## Hf₂PtAl₃ (Cmmm, No. 65)
PET-OMat-S (machine-learned potential) results
remark: without LO-TO splitting
highest zone-center phonon: 312 cm-1

## MgCu₄Tl (F4̄3m, No. 216)
DFT-r2SCAN results
density of states within about 0.2 eV of the Fermi level: 0.425 states/eV per atom

## Sb2Ge2O7 (C2/m), at 12 GPa
DFT-HSE06 results
theoretical band gap: 2.61 eV

## half-Heusler VNiSb, under 2.5 GPa
DFT-HSE06 results
theoretical band gap: 0.00 eV

## La₂Ge₂Te (R3̄m, No. 166)
DFT-PBEsol results
remark: without LO-TO splitting
highest zone-center phonon: 179 cm-1

## Zn₆S₃Te₂Se (C2, No. 5)
DFT-HSE06 results
theoretical band gap: 2.17 eV

## Cu₂CdSiS₂Se₂ (Fmm2, No. 42)
DFT-r2SCAN results
remark: without LO-TO splitting
highest zone-center phonon: 463 cm-1

## Ba₂PtAu (Amm2, No. 38)
DFT-HSE06 results
density of states within about 0.2 eV of the Fermi level: 0.481 states/eV per atom
mean Fermi velocity: 5.522 10⁵ m/s